With PBEsol, we obtain for Ti5Co3 in P4/mmm a formation enthalpy of -0.34 eV per atom.
With HSE06, we obtain for Sc2Se2Te in Immm a formation enthalpy of -1.77 eV per atom.
With PBEsol, we obtain for Nb2CrRu in Fm-3m a formation enthalpy of -0.15 eV per atom.
Calculations on Zr8NiPdGa2 in P422 with PBEsol yield a formation enthalpy of -0.44 eV per atom.
With r2SCAN+rVV10, we obtain for VSi2C3 in Cmc21 (Cmc21 ordering, 44% unlike pairs) (remark: doubtful: it includes the strain energy of another functional's geometry) a formation enthalpy of -0.10 eV per atom.
Calculations on BaIn2Te4 in I422 with HSE06 yield a formation enthalpy of -0.94 eV per atom.
Calculations on Ag2HgSiSe4 in I-42m with r²SCAN yield a formation enthalpy of -0.31 eV per atom.
Calculations on GaAl2Sb3 in P3m1 (P3m1 order with 17% unlike pairs) with PBEsol yield a formation enthalpy of -0.12 eV per atom.
With vdW-DF-cx, we obtain for In4SiC4 in P63mc (remark: doubtful: it includes the strain energy of another functional's geometry) a formation enthalpy of 0.87 eV per atom.
Calculations on In4TeS3 in C2/m (Cm order with 0% unlike pairs) with PBEsol+D3(BJ) (remark: doubtful: it includes the strain energy of another functional's geometry) yield a formation enthalpy of -0.46 eV per atom.
With RPA@r2SCAN, we obtain for MgYCu2 in Fm-3m (remark: doubtful: it includes the strain energy of another functional's geometry) a formation enthalpy of -0.20 eV per atom.
With PET-OMat-S (machine-learned potential), we obtain for TaMnPd2 in I4/mmm (remark: not the ground state) a formation enthalpy of -0.29 eV per atom.